CuSn(BO3)2 (P-1) | r²SCAN shifted to the HSE06 gap | refractive index in the long-wavelength limit: 1.80 | electronic part of the relative permittivity (ε_el): 3.23 | n at 589 nm: 1.82 | optical anisotropy Δn in the long-wavelength limit: 0.135 | birefringence at 589 nm: 0.148 | Abbe coefficient: 48
intermetallic Y6AgIn2 (P4_2/mnm) | r²SCAN | net magnetization: 0.15 μB per atom
NaLiSiF6 (P312) | r²SCAN+SOC | valence-band spin splitting Δ_v: 0.00 meV | conduction-band spin splitting: 0.00 meV
Y3MgAgAu2Ga2 (Amm2) | r²SCAN | E_form: -0.70 eV/atom
YFe(AsO4)2 (I-4m2) | r²SCAN+U | electric field gradient (EFG) V_zz at yttrium nuclei: 4.06 ×10²¹ V/m² | EFG asymmetry (Y): 0.00 | electric field gradient (EFG) V_zz at iron nuclei: -1.25 ×10²¹ V/m² | EFG asymmetry (Fe): 0.01
C3H10NO3P (P21) | r²SCAN+rVV10 | splitting of the top two valence bands: 0.00 eV
(VO)2F4·3H2O (C2/c) | r²SCAN+U+rVV10 | density of states effective mass for electrons: 23 m0 | effective density of states in the conduction band at 300 K: 2.8e+21 cm^-3 | spacing of the two lowest conduction bands in the spin channel of the CBM: 0.03 eV | m_dh*: 33 m0 | 300 K effective density of valence-band states N_V: 4.7e+21 cm^-3 | E(VB) − E(VB−1) in the spin channel of the valence-band maximum: 0.02 eV
Zr4ZnAs (zirconium zinc arsenide) (P4/mcc) | r²SCAN | interband part of Im ε(ω) at a photon energy of 0.5 eV: 73 | interband part of Im ε(ω) at a photon energy of 0.75 eV: 54 | interband part of Im ε(ω) at a photon energy of 1 eV: 37 | interband part of Im ε(ω) at a photon energy of 1.25 eV: 27 | interband part of Im ε(ω) at a photon energy of 1.5 eV: 22 | interband part of Im ε(ω) at a photon energy of 2 eV: 21